Relaxed structures from a DFT study of Mn substituting for Si at the coincidence interface of B20 CoSi(001) with O-terminated α-quartz SiO2(0001)

They can include metastable forms and reference structures, such as a clean host or a free molecule. Learned potentials proposed many of the starting structures, and made any amorphous part.

A periodic cell (Co81MnO84Si115, net moment 8.6 μB), relaxed in r2SCAN with the first 53 atoms held:
281
Lattice="8.7644 0 0 -4.3822 17.5288 0 0.4487 0.4788 22.386" pbc="T T T"
Si 4.961 2.106 0.055
Si 5.24 7.024 0.192
Co 1.742 8.999 0.379
Si 0.798 11.449 0.407
Si 0.875 2.585 0.453
Si -3.545 15.672 0.505
Si 0.904 15.664 0.513
Co 1.72 0.313 0.612
Co 6.08 4.742 0.554
Co 1.71 4.808 0.555
Si 0.775 6.864 0.585
Co 6.117 9.206 0.722
Co 1.696 13.531 0.729
Co 6.09 0.322 0.773
Co -2.66 13.545 0.801
Si -0.496 4.602 1.247
Si 8.269 0.207 1.279
Si -0.508 8.976 1.32
Si 3.877 13.313 1.329
Si 3.868 0.141 1.441
Co 3.057 2.437 1.383
Si 3.843 4.599 1.356
Co -1.408 6.84 1.446
Co 3.075 6.915 1.446
Si 3.875 9.056 1.356
Co -1.292 11.284 1.366
Si -0.504 13.457 1.439
Co 7.423 2.461 1.516
Co 2.893 11.208 1.535
Co -1.381 15.606 1.588
Co 3.031 15.618 1.562
Si 5.923 9.866 20.24
Si 1.779 1.91 20.289
Si 1.935 6.838 20.293
Si 1.665 12.05 20.29
Si -2.712 14.77 20.303
Si 1.408 17.558 20.334
Si 5.902 5.007 20.362
O 5.599 11.293 20.96
O 2.257 5.487 21.055
O 2.32 0.68 21.152
O 5.605 1.396 21.216
O 0.958 2.953 21.24
O -2.026 13.551 21.185
O 5.63 6.295 21.336
O 5.339 15.816 21.296
O 1.158 16.252 21.252
O 1.503 8 21.426
O 6.083 8.739 21.401
O 1.635 10.843 21.438
O 1.351 13.187 21.415
O 6.093 3.86 21.544
Si -2.283 12.115 22.076
Co 0.811 1.559 2.697
Si 1.708 3.801 2.696
Si 6.045 3.775 2.698
Co 0.823 5.926 2.729
Co 5.179 5.913 2.708
Si 1.688 8.167 2.71
Si 6.038 8.155 2.746
Co 0.774 10.272 2.675
Co 5.183 1.579 2.754
Co 5.179 10.325 2.795
Si -2.748 12.504 2.771
Si 1.657 12.561 2.802
Co 0.799 14.725 2.833
Co 5.15 14.702 2.794
Si -2.727 16.934 2.782
Si 1.688 16.939 2.807
Si -1.327 5.955 3.54
Si -1.368 10.337 3.533
Si 3.04 1.597 3.557
Si 7.436 1.593 3.582
Co -0.411 3.719 3.619
Co 3.94 3.713 3.636
Si 3.05 5.968 3.56
Co -0.426 8.104 3.636
Co 3.936 8.099 3.649
Si 3.035 10.341 3.581
Si -1.356 14.718 3.635
Si 3.035 14.725 3.621
Co -0.462 12.457 3.663
Co 3.894 12.478 3.705
Co -0.445 16.875 3.706
Co 3.942 16.884 3.679
Co 1.727 0.283 4.916
Co 6.107 0.279 4.939
Co 1.757 4.632 4.898
Co 6.124 4.635 4.873
Co 1.72 9.047 4.898
Co 6.085 9.017 4.908
Co -2.665 13.402 4.938
Si 0.871 2.42 4.968
Si 5.238 2.407 4.978
Si 0.874 6.765 4.96
Si 5.233 6.758 4.958
Si 0.838 11.165 4.979
Si 5.232 11.161 4.981
Co 1.739 13.412 4.989
Si -3.54 15.55 4.996
Si 0.853 15.562 5.039
Si -0.494 4.606 5.75
Si 3.841 0.219 5.841
Si 8.234 0.225 5.804
Co 3.001 2.425 5.847
Co 7.385 2.475 5.818
Si 3.871 4.569 5.803
Co -1.384 6.818 5.784
Si 3.851 8.944 5.795
Si -0.539 8.977 5.758
Co -1.397 11.208 5.838
Si -0.503 13.353 5.785
Si 3.864 13.361 5.821
Co -1.397 15.642 5.843
Co 2.995 6.813 5.855
Co 2.946 11.22 5.869
Co 2.972 15.628 5.879
Co 0.774 1.523 7.099
Co 5.165 1.506 7.099
Co 0.842 5.884 7.113
Co 5.186 5.888 7.095
Si 6.04 8.125 7.13
Co 0.805 10.256 7.09
Co 5.129 10.275 7.106
Co 5.138 14.701 7.145
Si 1.73 3.739 7.187
Si 6.069 3.716 7.228
Si 1.695 8.112 7.194
Si -2.745 12.516 7.169
Co 0.816 14.666 7.182
Si -2.733 16.908 7.232
Si 1.629 16.95 7.321
Si 1.668 12.484 7.396
Si -1.395 14.62 7.8
Si 7.371 1.526 7.94
Co -0.404 3.747 7.94
Si -1.29 6.021 7.935
Co 3.942 3.682 8.014
Co -0.459 8.125 7.952
Si 2.989 10.295 7.973
Si -1.293 10.383 8
Co -0.56 12.529 7.983
Co 3.929 12.465 7.997
Si 2.992 14.708 7.952
Co 3.867 16.927 8.037
Si 3.101 1.554 8.065
Si 3.09 5.896 8.069
Co 3.899 8.08 8.084
Co -0.533 16.766 8.284
Co 6.25 4.761 9.208
Co 6.109 9.063 9.189
Co 1.607 0.336 9.277
Co 1.677 4.607 9.336
Co -2.73 13.396 9.327
Si 0.798 6.82 9.439
Si 5.257 6.771 9.408
Co 1.714 8.982 9.396
Co 1.752 16.029 9.442
Si 0.644 2.389 9.513
Si 5.215 11.126 9.459
Co 0.634 11.22 9.541
Co 5.323 0.953 9.628
Co 2.03 13.462 9.564
Si -2.408 15.684 9.684
Co 7.103 2.67 9.812
Co -0.236 14.445 9.76
Co 4.156 15.245 9.815
Si -0.529 9.157 10.023
Co 2.938 11.144 10.002
Co 2.886 2.377 10.18
Si -0.492 4.733 10.202
Co -1.34 7.033 10.158
Si 3.985 9.087 10.176
Si 3.158 17.703 10.191
Mn 4.131 4.682 10.308
Co 2.896 6.82 10.257
Si -1.136 12.309 10.425
Si 4.086 13.006 10.554
Si -0.921 17.659 10.573
Si 1.687 14.836 11.299
Si 5.664 2.278 11.404
Si 1.597 10.073 11.449
Si 1.843 5.213 11.466
O 4.055 8.181 11.625
O 3.716 17.754 11.765
O 4.317 3.183 11.932
O 0.149 4.989 11.928
O 7.103 6.875 12.024
O -1.382 12.055 12.041
O 0.208 14.866 12.071
O -1.161 17.042 12.099
O 4.356 12.902 12.181
O 0.137 9.954 12.261
O 2.658 14.858 12.614
O 6.395 1.926 12.839
O 2.497 9.822 12.817
O 2.45 4.664 12.894
Si -0.757 6.01 12.971
Si 7.772 1.062 13.114
Si 3.592 8.68 13.118
Si -0.603 11.126 13.118
Si -0.461 15.962 13.085
Si 3.67 13.811 13.32
Si 3.579 3.614 13.359
O 0.256 1.992 13.586
O 0.388 6.822 13.763
O 4.822 9.311 13.91
O 0.455 12.043 13.916
O 2.857 2.342 14.024
O 7.225 5.008 13.967
O 2.948 7.463 13.963
O 4.777 14.696 14.048
O 0.604 16.77 13.972
O -1.559 10.367 14.14
O -1.44 15.151 14.059
O 4.661 4.316 14.286
O 3.083 17.585 14.336
O 2.925 12.86 14.379
Si 1.411 2.057 14.733
Si 1.598 7.099 14.789
Si 6.026 9.622 14.92
Si 6.088 4.556 15.013
Si 1.59 12.267 15.045
Si -2.671 14.625 14.951
Si 1.74 17.082 15.073
O 1.497 0.633 15.474
O -2.421 13.117 15.493
O 6.551 8.236 15.567
O 6.534 3.178 15.714
O 1.869 5.791 15.68
O 1.187 8.34 15.731
O 1.974 10.868 15.743
O 1.14 3.249 15.791
O 2.109 15.726 15.858
O 5.594 0.714 16.073
O 5.85 5.722 16.096
O 5.533 10.632 16.08
O 1.041 13.318 16.15
O -2.921 15.587 16.208
Si 1.472 9.632 16.644
Si 1.438 4.583 16.661
Si 6.098 7.187 16.715
Si 5.861 12.102 16.666
Si -3 17.117 16.702
Si 5.985 2.109 16.805
Si 1.47 14.684 16.914
O 4.708 7.702 17.349
O 4.488 12.627 17.329
O 0.086 10.049 17.359
O 4.681 2.723 17.518
O 0.076 4.959 17.452
O 0.151 15.354 17.544
O 4.356 17.288 17.478
O -1.706 17.322 17.643
O 2.67 4.395 17.681
O 2.616 9.308 17.729
O 7.267 7.075 17.824
O -1.712 11.98 17.761
O 7.173 1.87 17.865
O 2.591 14.352 18.033
Si 3.804 8.481 18.433
Si 3.773 3.588 18.539
Si -0.534 5.986 18.549
Si -0.645 10.979 18.452
Si -0.684 16.388 18.474
Si 8.16 0.805 18.581
Si 3.765 13.375 18.561
O 0.692 1.556 19.138
O 0.338 17.447 19.136
O 4.729 9.54 19.23
O 0.46 11.863 19.238
O 4.743 4.64 19.325
O 0.67 6.762 19.267
O 4.898 14.191 19.344
O 3.199 7.419 19.466
O -1.427 10.002 19.477
O 3.056 12.265 19.519
O -1.52 15.455 19.484
O 3.05 2.631 19.586
O 7.313 5.167 19.609
O 2.91 17.567 19.711

A periodic cell (Co81MnO84Si115, net moment 3.2 μB), relaxed in r2SCAN with the first 53 atoms held:
281
Lattice="8.7644 0 0 -4.3822 17.5288 0 0.4487 0.4788 22.386" pbc="T T T"
Si 4.961 2.106 0.055
Si 5.24 7.024 0.192
Co 1.742 8.999 0.379
Si 0.798 11.449 0.407
Si 0.875 2.585 0.453
Si -3.545 15.672 0.505
Si 0.904 15.664 0.513
Co 1.72 0.313 0.612
Co 6.08 4.742 0.554
Co 1.71 4.808 0.555
Si 0.775 6.864 0.585
Co 6.117 9.206 0.722
Co 1.696 13.531 0.729
Co 6.09 0.322 0.773
Co -2.66 13.545 0.801
Si -0.496 4.602 1.247
Si 8.269 0.207 1.279
Si -0.508 8.976 1.32
Si 3.877 13.313 1.329
Si 3.868 0.141 1.441
Co 3.057 2.437 1.383
Si 3.843 4.599 1.356
Co -1.408 6.84 1.446
Co 3.075 6.915 1.446
Si 3.875 9.056 1.356
Co -1.292 11.284 1.366
Si -0.504 13.457 1.439
Co 7.423 2.461 1.516
Co 2.893 11.208 1.535
Co -1.381 15.606 1.588
Co 3.031 15.618 1.562
Si 5.923 9.866 20.24
Si 1.779 1.91 20.289
Si 1.935 6.838 20.293
Si 1.665 12.05 20.29
Si -2.712 14.77 20.303
Si 1.408 17.558 20.334
Si 5.902 5.007 20.362
O 5.599 11.293 20.96
O 2.257 5.487 21.055
O 2.32 0.68 21.152
O 5.605 1.396 21.216
O 0.958 2.953 21.24
O -2.026 13.551 21.185
O 5.63 6.295 21.336
O 5.339 15.816 21.296
O 1.158 16.252 21.252
O 1.503 8 21.426
O 6.083 8.739 21.401
O 1.635 10.843 21.438
O 1.351 13.187 21.415
O 6.093 3.86 21.544
Si -2.283 12.115 22.076
Co 0.826 1.559 2.694
Si 1.706 3.785 2.693
Si 6.048 3.768 2.7
Co 0.809 5.918 2.726
Co 5.184 5.913 2.688
Si 1.688 8.169 2.705
Si 6.037 8.158 2.741
Co 0.774 10.273 2.672
Co 5.189 1.567 2.764
Co 5.179 10.325 2.795
Si -2.748 12.505 2.775
Si 1.66 12.56 2.802
Co 0.802 14.721 2.831
Co 5.153 14.702 2.799
Si -2.728 16.938 2.793
Si 1.695 16.933 2.811
Si -1.335 5.945 3.537
Si 3.057 5.964 3.547
Si -1.371 10.339 3.531
Si 3.041 1.589 3.561
Si 7.456 1.577 3.577
Co -0.406 3.714 3.622
Co 3.943 3.709 3.625
Co -0.435 8.096 3.624
Co 3.942 8.099 3.64
Si 3.038 10.344 3.582
Si -1.356 14.717 3.637
Si 3.04 14.724 3.629
Co -0.466 12.454 3.661
Co 3.901 12.48 3.707
Co -0.432 16.873 3.708
Co 3.934 16.871 3.688
Co 1.744 0.271 4.945
Co 6.142 0.27 4.942
Co 1.751 4.632 4.877
Co 6.124 4.628 4.872
Si 0.861 6.763 4.946
Si 5.237 6.755 4.939
Co 1.715 9.038 4.879
Co 6.079 9.02 4.903
Si 0.882 2.394 4.962
Si 5.256 2.398 4.961
Si 0.839 11.16 4.971
Si 5.233 11.166 4.991
Co -2.671 13.397 4.952
Co 1.742 13.395 4.975
Si -3.534 15.552 5.014
Si 0.869 15.556 5.033
Si -0.495 4.589 5.744
Si 3.858 0.206 5.845
Si 8.266 0.199 5.833
Co 3.023 2.432 5.845
Co 7.403 2.446 5.823
Si 3.878 4.576 5.759
Co -1.394 6.803 5.781
Co 2.991 6.819 5.814
Si -0.546 8.963 5.752
Si 3.847 8.955 5.784
Co -1.404 11.197 5.85
Si -0.512 13.347 5.778
Si 3.867 13.363 5.844
Co -1.392 15.619 5.832
Co 2.97 11.221 5.875
Co 2.991 15.629 5.895
Co 0.777 1.52 7.123
Co 5.23 1.504 7.074
Si 1.707 3.73 7.145
Co 0.829 5.883 7.092
Co 5.189 5.884 7.077
Si 6.04 8.129 7.112
Co 0.798 10.239 7.056
Co 5.12 10.28 7.124
Co 0.807 14.658 7.137
Si 6.09 3.719 7.193
Si 1.681 8.118 7.163
Si -2.746 12.517 7.205
Co 5.142 14.706 7.166
Si -2.7 16.923 7.234
Si 1.663 12.483 7.304
Si 1.695 16.93 7.337
Si -1.351 14.643 7.82
Si 3.034 5.933 7.948
Si 7.456 5.975 7.937
Co -0.468 8.076 7.94
Si 7.401 1.519 7.982
Si 3.186 1.567 8.045
Co -0.405 3.746 7.956
Co 3.947 3.71 7.968
Si 2.962 10.296 7.982
Si -1.272 10.371 8.024
Co -0.514 12.49 7.968
Si 2.927 14.651 7.967
Co 3.891 8.065 8.061
Co 3.89 12.504 8.098
Co -0.451 16.851 8.125
Co 3.917 16.872 8.155
Co 6.17 4.702 9.237
Co 6.118 9.044 9.184
Co 1.748 0.422 9.264
Co 1.705 4.618 9.298
Si 5.292 6.799 9.347
Co -2.598 13.448 9.294
Si 0.815 6.795 9.449
Co 1.742 8.9 9.4
Co 0.676 11.079 9.448
Si 5.234 11.117 9.432
Co 1.569 13.345 9.531
Co 1.713 15.968 9.467
Co 5.383 0.92 9.586
Si 0.703 2.403 9.558
Si -2.603 15.748 9.646
Co -0.423 14.891 9.847
Co 4.07 15.005 9.836
Co 7.161 2.651 9.858
Si 4.035 4.708 9.937
Si -0.518 9.053 10.022
Co 2.938 11.056 10.044
Co -1.342 6.96 10.126
Co 3.051 2.452 10.212
Si -0.503 4.713 10.198
Co 2.976 6.677 10.234
Si 3.99 9.028 10.177
Si 3.119 17.668 10.206
Si -0.761 12.652 10.382
Si -0.746 17.39 10.488
Mn 4.284 12.786 10.9
Si 1.677 14.814 11.333
Si 5.659 2.161 11.403
Si 1.875 5.135 11.443
Si 1.582 10.011 11.452
O 4.023 8.052 11.595
O 3.715 17.663 11.765
O 0.186 4.962 11.915
O -1.141 12.249 11.945
O 4.242 2.857 11.979
O 7.07 6.779 11.989
O 3.117 14.353 12.069
O -0.976 16.932 12.077
O 0.104 9.995 12.222
O 4.583 12.36 12.692
O 0.762 15.023 12.671
O 6.419 1.852 12.832
O 2.5 4.566 12.833
O 2.419 9.643 12.824
Si -0.754 5.967 12.947
Si 7.77 0.977 13.118
Si 3.548 8.533 13.099
Si -0.649 11.177 13.053
Si 3.597 3.499 13.348
Si -0.359 16.033 13.273
Si 3.795 13.558 13.384
O 0.243 1.911 13.604
O 0.341 6.834 13.751
O 7.272 4.94 13.947
O 2.923 7.295 13.92
O 4.733 9.168 13.942
O -1.766 10.406 13.888
O -1.457 15.154 14.049
O 2.831 2.328 14.125
O 0.328 11.961 14.057
O 4.741 14.659 14.064
O 4.716 4.235 14.208
O 0.372 17.029 14.3
O 3.017 17.482 14.308
O 2.693 13.049 14.416
Si 1.375 2.019 14.771
Si 1.565 7.055 14.776
Si 5.972 9.635 14.838
Si 6.102 4.551 14.979
Si -2.684 14.63 14.952
Si 1.484 12.278 15.123
Si 1.715 17.113 15.191
O 1.47 0.589 15.484
O 6.593 8.311 15.547
O -2.405 13.133 15.505
O 1.78 5.741 15.669
O 1.243 8.342 15.692
O 1.064 3.194 15.836
O 6.556 3.226 15.773
O 2.003 10.894 15.77
O 2.041 15.681 15.85
O 5.833 5.786 15.976
O 5.512 10.659 15.999
O -2.957 15.576 16.221
O 5.785 0.729 16.275
O 0.937 13.278 16.274
Si 1.501 9.626 16.63
Si 5.862 12.096 16.646
Si 1.398 4.538 16.674
Si 6.122 7.221 16.655
Si -3.037 17.1 16.724
Si 6.052 2.185 16.905
Si 1.434 14.668 16.95
O 4.741 7.712 17.336
O 4.494 12.617 17.328
O 0.109 10.023 17.355
O 0.061 4.916 17.495
O 4.303 17.321 17.466
O 4.698 2.749 17.555
O 0.144 15.379 17.587
O 2.663 4.382 17.662
O 2.634 9.29 17.719
O -1.715 11.931 17.74
O -1.75 17.314 17.673
O 7.29 7.056 17.762
O 7.224 2.011 17.996
O 2.594 14.351 18.035
Si 3.821 8.467 18.424
Si -0.635 10.953 18.442
Si -0.536 5.989 18.546
Si -0.701 16.409 18.501
Si 8.157 0.833 18.6
Si 3.764 3.607 18.552
Si 3.769 13.371 18.556
O 0.724 1.525 19.138
O 4.729 9.533 19.234
O 0.46 11.847 19.238
O 0.315 17.476 19.156
O 4.729 4.667 19.333
O 0.667 6.768 19.266
O 4.906 14.191 19.336
O 3.202 7.406 19.455
O -1.424 9.988 19.476
O 3.058 12.267 19.521
O -1.512 15.462 19.513
O 3.047 2.651 19.601
O 7.306 5.191 19.613
O 2.904 17.566 19.706

A periodic cell (Co81MnO84Si115, net moment 28 μB), relaxed in r2SCAN with the first 53 atoms held:
281
Lattice="8.7644 0 0 -4.3822 17.5288 0 0.4487 0.4788 22.386" pbc="T T T"
Si 4.961 2.106 0.055
Si 5.24 7.024 0.192
Co 1.742 8.999 0.379
Si 0.798 11.449 0.407
Si 0.875 2.585 0.453
Si -3.545 15.672 0.505
Si 0.904 15.664 0.513
Co 1.72 0.313 0.612
Co 6.08 4.742 0.554
Co 1.71 4.808 0.555
Si 0.775 6.864 0.585
Co 6.117 9.206 0.722
Co 1.696 13.531 0.729
Co 6.09 0.322 0.773
Co -2.66 13.545 0.801
Si -0.496 4.602 1.247
Si 8.269 0.207 1.279
Si -0.508 8.976 1.32
Si 3.877 13.313 1.329
Si 3.868 0.141 1.441
Co 3.057 2.437 1.383
Si 3.843 4.599 1.356
Co -1.408 6.84 1.446
Co 3.075 6.915 1.446
Si 3.875 9.056 1.356
Co -1.292 11.284 1.366
Si -0.504 13.457 1.439
Co 7.423 2.461 1.516
Co 2.893 11.208 1.535
Co -1.381 15.606 1.588
Co 3.031 15.618 1.562
Si 5.923 9.866 20.24
Si 1.779 1.91 20.289
Si 1.935 6.838 20.293
Si 1.665 12.05 20.29
Si -2.712 14.77 20.303
Si 1.408 17.558 20.334
Si 5.902 5.007 20.362
O 5.599 11.293 20.96
O 2.257 5.487 21.055
O 2.32 0.68 21.152
O 5.605 1.396 21.216
O 0.958 2.953 21.24
O -2.026 13.551 21.185
O 5.63 6.295 21.336
O 5.339 15.816 21.296
O 1.158 16.252 21.252
O 1.503 8 21.426
O 6.083 8.739 21.401
O 1.635 10.843 21.438
O 1.351 13.187 21.415
O 6.093 3.86 21.544
Si -2.283 12.115 22.076
Co 0.814 1.566 2.693
Co 5.178 1.573 2.746
Si 1.696 3.798 2.691
Si 6.026 3.768 2.681
Co 0.797 5.93 2.734
Co 5.161 5.912 2.72
Si 6.018 8.141 2.745
Si 1.679 8.17 2.716
Co 0.764 10.275 2.67
Co 5.159 10.318 2.796
Si -2.751 12.492 2.759
Si 1.659 12.553 2.8
Co 5.147 14.688 2.805
Si -2.722 16.946 2.777
Si 1.689 16.932 2.809
Co 0.789 14.699 2.852
Si -1.353 5.954 3.536
Si -1.378 10.335 3.524
Si 3.034 1.586 3.557
Si 7.428 1.575 3.566
Co -0.429 3.708 3.636
Co 3.923 3.709 3.62
Si 3.032 5.969 3.556
Si 3.018 10.335 3.594
Si -1.357 14.733 3.639
Si 3.036 14.732 3.632
Co -0.457 8.103 3.653
Co 3.927 8.101 3.656
Co -0.457 12.447 3.682
Co 3.906 12.473 3.708
Co -0.429 16.867 3.709
Co 3.943 16.881 3.677
Co 1.727 0.273 4.925
Co 6.11 0.276 4.943
Co 1.721 4.633 4.882
Co 6.11 4.619 4.854
Co 6.094 9.033 4.918
Co 1.689 9.051 4.916
Co -2.65 13.384 4.91
Si 0.864 2.393 4.963
Si 5.217 2.394 4.957
Si 0.84 6.77 4.96
Si 5.215 6.754 4.954
Si 0.821 11.153 5.016
Si 5.214 11.151 4.997
Co 1.727 13.391 4.954
Si -3.538 15.553 5.01
Si 0.853 15.547 5.068
Si -0.523 4.594 5.746
Si 3.836 0.197 5.843
Si 8.243 0.207 5.82
Co 3 2.418 5.84
Co 7.344 2.452 5.792
Si 3.845 4.57 5.758
Co -1.413 6.823 5.794
Co 2.96 6.823 5.821
Si 3.812 8.944 5.796
Si -0.561 8.971 5.824
Co -1.412 11.201 5.823
Si -0.489 13.342 5.808
Si 3.857 13.356 5.834
Co -1.395 15.611 5.846
Co 2.916 11.233 5.887
Co 2.986 15.611 5.863
Co 0.784 1.526 7.099
Co 5.178 1.484 7.086
Si 1.668 3.727 7.135
Co 0.803 5.894 7.095
Co 5.154 5.877 7.068
Co 5.086 10.243 7.088
Co 5.178 14.675 7.134
Si 6.053 3.709 7.192
Si 1.651 8.13 7.207
Si 6.046 8.14 7.155
Co 0.765 10.255 7.153
Si -2.733 12.458 7.185
Co 0.851 14.658 7.22
Si -2.721 16.911 7.233
Si 1.656 16.923 7.321
Si 1.67 12.498 7.452
Si -1.357 14.585 7.798
Si 7.381 1.525 7.94
Co -0.449 3.751 7.935
Si 3.002 5.934 7.947
Si 7.409 5.933 7.908
Co 3.906 3.699 7.965
Co -0.482 8.096 8.039
Si 2.977 10.302 8.004
Co 3.946 12.447 8.005
Co -0.583 12.453 7.963
Si 3.052 14.721 7.954
Si 3.117 1.562 8.052
Co 3.852 8.071 8.08
Co 3.89 16.934 8.05
Co -0.512 16.767 8.277
Si -0.929 10.267 8.71
Co 6.095 4.653 9.244
Co 6.084 9 9.194
Co 1.685 0.38 9.286
Co 1.681 4.606 9.301
Si 5.232 6.774 9.332
Co -2.692 13.404 9.319
Si 0.8 6.793 9.399
Co 1.686 9.014 9.431
Si 5.287 11.092 9.439
Si 0.682 2.399 9.514
Co 1.787 16.005 9.469
Co 5.526 0.794 9.645
Co 0.805 11.478 9.629
Co 2.163 13.492 9.609
Co -0.169 14.382 9.733
Si -2.366 15.703 9.65
Co 7.175 2.634 9.84
Co 4.22 15.225 9.838
Si 3.972 4.701 9.935
Co -1.416 6.8 10.011
Co 3.051 11.135 10.056
Si 7.77 0.22 10.19
Co 3.004 2.473 10.22
Si -0.531 4.666 10.173
Co 2.924 6.7 10.241
Si 4.005 9.059 10.179
Si -1.14 12.347 10.442
Si -0.802 17.671 10.528
Si 4.201 12.991 10.592
Mn -0.609 8.799 10.846
Si 1.704 14.793 11.339
Si 5.726 2.163 11.412
Si 1.847 5.138 11.435
Si 1.698 10.118 11.469
O 3.998 8.062 11.599
O 3.868 17.708 11.791
O 0.168 5.029 11.944
O 4.286 2.84 11.979
O -1.341 7.202 11.957
O -1.382 12.096 12.064
O 0.222 14.855 12.093
O -1.095 17.067 12.058
O 4.446 12.933 12.227
O 0.18 10.054 12.26
O 2.665 14.835 12.658
O 6.497 1.866 12.838
O 2.486 4.534 12.809
Si -0.653 6.129 12.935
O 2.502 9.73 12.867
Si 7.873 1.021 13.123
Si 3.634 8.611 13.108
Si -0.578 11.21 13.145
Si -0.432 15.99 13.075
Si 3.619 3.507 13.325
Si 3.714 13.82 13.353
O 0.324 1.986 13.609
O 0.491 6.867 13.782
O 4.923 9.272 13.789
O 7.162 5.21 13.854
O 0.498 12.106 13.924
O 3.062 7.418 14.035
O 0.65 16.785 13.955
O 4.714 4.317 14.148
O -1.502 10.388 14.148
O 4.785 14.741 14.089
O -1.434 15.216 14.063
O 2.905 2.345 14.169
O 3.159 17.545 14.34
O 2.986 12.843 14.405
Si 1.436 2.045 14.795
Si 1.689 7.082 14.836
Si 6.089 4.636 14.928
Si 6.043 9.645 14.881
Si -2.645 14.657 14.965
Si 1.632 12.29 15.066
Si 1.781 17.114 15.058
O 1.502 0.607 15.502
O -2.394 13.136 15.478
O 6.565 8.286 15.58
O 6.571 3.285 15.67
O 1.899 5.739 15.678
O 1.965 10.872 15.748
O 1.271 8.315 15.78
O 1.105 3.218 15.856
O 2.109 15.777 15.892
O 5.643 0.8 15.996
O 5.802 5.782 16.02
O 5.484 10.672 15.993
O 1.08 13.345 16.159
O -2.89 15.574 16.255
Si 5.853 12.115 16.634
Si 6.027 2.185 16.75
Si 1.436 4.564 16.688
Si 6.081 7.216 16.697
Si 1.487 9.64 16.665
Si -2.997 17.107 16.736
Si 1.482 14.716 16.93
O 4.688 7.735 17.326
O 4.49 12.643 17.314
O 0.073 4.985 17.45
O 0.083 10.032 17.357
O 4.716 2.767 17.487
O 4.352 17.281 17.495
O 0.146 15.355 17.553
O 2.663 4.389 17.709
O -1.723 11.944 17.727
O -1.71 17.334 17.678
O 7.209 1.909 17.811
O 7.237 7.066 17.815
O 2.618 9.358 17.772
O 2.601 14.377 18.047
Si 3.799 8.493 18.438
Si -0.646 10.971 18.445
Si 3.787 3.579 18.537
Si -0.684 16.39 18.489
Si 8.159 0.832 18.566
Si -0.544 6 18.551
Si 3.768 13.381 18.557
O 0.692 1.574 19.131
O 0.343 17.448 19.136
O 4.733 9.541 19.232
O 0.458 11.859 19.232
O 4.744 4.639 19.327
O 0.661 6.778 19.27
O 4.908 14.184 19.341
O 3.196 7.416 19.455
O -1.427 10.001 19.477
O 3.052 12.268 19.509
O -1.512 15.449 19.495
O 3.066 2.608 19.575
O 7.312 5.172 19.608
O 2.901 17.603 19.695
